DFT results

According to LAK on r2SCAN geometries, cubic SrTiO3 (Pm-3m) doped with Sn on 12.5% of the Ti sites (2.1×10²¹ cm⁻³) (regularly spaced neutral dopants, constrained to the pristine r2SCAN cell, no SO coupling) (remark: not checked against measurements; forms that distort the whole host were lower) has a calculated gap between the doped cell's filled and empty bands (at the sampled k-points) of 2.605 eV. At the TASK on r2SCAN geometries level, In2O3 (Ia-3) with Tl on 1.56% of the In sites (4.8×10²⁰ cm⁻³) (periodic array of neutral dopants, site beside 6 O, at the undoped r2SCAN lattice, site symmetry 2, no spin-orbit coupling) (remark: not checked against measurements; another form is close in energy, and other methods may prefer it; other states lie between the host-like edges) shows a calculated gap between the doped cell's filled and empty bands (at the sampled k-points) of 2.544 eV. At the LAK on r2SCAN+rVV10 geometries level, 2H-MoTe2 (P63/mmc) with a substitutional N_Te density of 5.4×10²⁰ cm⁻³ (2.08% of the Te sublattice) (bulk layered host at its undoped r2SCAN+rVV10 lattice constants, regularly spaced neutral dopants, without spin-orbit effects) (remark: not checked against measurements; its carriers are neither clearly free nor bound) shows a calculated gap between the doped cell's filled and empty bands (at the sampled k-points) of 0.112 eV. At the TASK on r2SCAN geometries level, substitutionally Ta-doped Zn2SnO4 (P4122) (12.5% of Zn sites, 3.1×10²¹ cm⁻³) (periodically repeated neutral dopants, site with 6 O neighbors and point symmetry 1, r2SCAN lattice constants of the pristine host, no SOC) (remark: not checked against measurements; its carriers are neither clearly free nor bound) shows a calculated gap between the doped cell's filled and empty bands (at the sampled k-points) of 0.150 eV. At the TASK on r2SCAN+rVV10 geometries level, F-doped 2H-MoSe2 (P63/mmc, 6.25% of Se sites substituted, 2.0×10²¹ cm⁻³) (3D bulk layered phase, charge-neutral ordered dopants, undoped r2SCAN+rVV10 cell, dopant site with only a mirror plane (m), no spin-orbit) (remark: not checked against measurements; another form is close in energy, and other methods may prefer it; other states lie between the host-like edges) shows a calculated gap between the doped cell's filled and empty bands (at the sampled k-points) of 0.535 eV. At the LAK on r2SCAN geometries level, crystalline silicon (Fd-3m) with 3.9×10²⁰ cm⁻³ of selenium impurities occupying 0.781% of the lattice sites (regularly spaced neutral dopants, constrained to the pristine r2SCAN cell, no SO coupling) (remark: not checked against measurements; its carriers are neither clearly free nor bound) shows a calculated gap between the doped cell's filled and empty bands (at the sampled k-points) of 0.041 eV.